Computed values

Ga3AlSe3S in P3m1, +1.5% biaxial strain in the (0001) plane by PET-MAD-S 1.6+D3(BJ) (machine-learned potential) => mean atomic volume 24.2 Å^3/atom
Ge3 La2 Pt2 Si1 in Amm2, uniaxial [001] strain of -3% by PBEsol => mean density of states in a window of roughly ±0.2 eV centred on E$_{F}$ 0.374 states/eV per atom, axial stress under uniaxial loading (tensile positive) -3.933 GPa
Cu3 Mn1 Se2 Te2 in Cmm2 by PBEsol+DMFT => maximum PM-phase persistent d-shell moment 3.288 μB, instantaneous d-shell moment (maximum over sites) 3.615 μB
Co1 Mo1 Ru1 in P6$_{3}$/mmc, uniaxial [1$\bar{1}$00] strain of +1.5% by MACE-MPA-0 (machine-learned potential) => E(ε) − E(0) 3.031 meV/atom, axial stress under uniaxial loading (tensile positive) 4.774 GPa
Co5 Mo1 Pt1 Ta1 in P1 by PET-OMat-S (machine-learned potential) => formation enthalpy -0.21 eV atom⁻¹
Ta3B4 in Immm, +2.4% biaxial strain in the (001) plane, other dimensions held by r2SCAN => calculated energy gap 0.00 eV
Au1 Bi1 O2 in P6$_{3}$/mmc by optB88-vdW => formation enthalpy -0.82 eV atom⁻¹
La2Sn2O5Se2 in I4/mmm by r2SCAN => mean atomic volume 18.6 Å^3/atom
Ca1 In1 Sn4 in Immm, in the unit cell of SrInSn$_{4}$ by LDA => mean density of states in a window of roughly ±0.2 eV centred on E$_{F}$ 0.455 states/eV per atom
Pb2CdBeSe4 in P3m1 by PBEsol => calculated direct gap E$_{g}$,dir 1.075 eV
Mo4 Nb1 Ta2 W2 in C2/m by PET-OMAD-S (machine-learned potential) => Hill-averaged shear modulus G$_{H}$ 86.50 GPa, Hill Young's modulus E$_{H}$ 231.3 GPa, Poisson's ratio (Voigt–Reuss–Hill average) 0.337, polycrystalline longitudinal elastic wave velocity v$_{l}$ 5.046 km s⁻¹, transverse sound velocity v$_{t}$ of the polycrystalline aggregate 2.501 km s⁻¹, Θ$_{D}$ (elastic) 331.0 K
Ge2 Si7 Sn3 in P3m1, (11$\bar{2}$0)-plane biaxial strain: +1% by r2SCAN => calculated energy gap 0.24 eV
Bi1 Fe1 O6 Tl2 in R3 by HSE06 (remark: not the ground state) => formation enthalpy -0.91 eV atom⁻¹
Ba3 La3 Lu1 O9 in R3 by SevenNet-l3i5 (machine-learned potential) => Hill-averaged shear modulus G$_{H}$ 35.22 GPa, Hill Young's modulus E$_{H}$ 93.40 GPa, elastic stiffness constant C$_{11}$ 143.9 GPa, elastic stiffness constant C$_{12}$ 71.52 GPa, elastic stiffness constant C$_{13}$ 49.51 GPa, elastic stiffness constant C$_{33}$ 175.9 GPa
As1 Lu4 Te3 in Cmmm by HSE12s => mean density of states in a window of roughly ±0.2 eV centred on E$_{F}$ 0.343 states/eV per atom
Ag2 Be1 S4 Sn1 in I$\bar{4}$2m by PET-MAD-S 1.6 (machine-learned potential) => lowest zone-center optical phonon frequency (negative if imaginary) 51.69 cm-1
Hf3 S1 Se3 Te2 in Cm, -2.25% [010] uniaxial strain, lateral dimensions fixed by MS1 => mean density of states in a window of roughly ±0.2 eV centred on E$_{F}$ 0.117 states/eV per atom
Ga5AsSb4 in I-4, +1.5% biaxial strain in the (110) plane by HSE06 => calculated direct gap E$_{g}$,dir 0.526 eV, E(ε) − E(0) 3.925 meV/atom, avg. in-plane stress (+ = tension) 1.610 GPa; vs expt.: unstrained GaAs0.2Sb0.8 (alloy, F-43m): band gap 0.68 eV (polycrystal, 300 K, optical)
As1 Ga2 In2 Sb3 in R$\bar{3}$m by LDA (remark: doubtful) => mean density of states in a window of roughly ±0.2 eV centred on E$_{F}$ 0.559 states/eV per atom
Co2 Ni9 Pt1 in P4/mmm, pressurized to 4 GPa by HSE06 (remark: doubtful: the cell isn't fully relaxed) => mean density of states in a window of roughly ±0.4 eV centred on E$_{F}$ 0.437 states/eV per atom, spin polarization P close to the Fermi level -46.70 %, max. atomic spin moment m$_{s}$ 2.147 μB
Cu2 Ge1 S2 Se2 Zn1 in Fmm2 by r2SCAN => mean atomic volume 20.1 Å^3/atom
Ag2 In1 Sb1 Te4 in C2, in the unit cell of Ag$_{2}$SbGaTe$_{4}$ by r2SCAN0 => calculated energy gap 1.64 eV
Bi1 O6 Os1 Sr2 in R$\bar{3}$, in the unit cell of Ba$_{2}$OsBiO$_{6}$ by MACE-MPA-0 (machine-learned potential) => elastic stiffness constant C$_{44}$ 35.26 GPa, Poisson's ratio (Voigt–Reuss–Hill average) 0.312, polycrystalline longitudinal elastic wave velocity v$_{l}$ 4.527 km s⁻¹, transverse sound velocity v$_{t}$ of the polycrystalline aggregate 2.367 km s⁻¹, Θ$_{D}$ (elastic) 313.6 K
MgHfF6 in P-31c by r2SCAN (remark: doubtful: two programs disagree under PBEsol) => formation enthalpy -4.05 eV atom⁻¹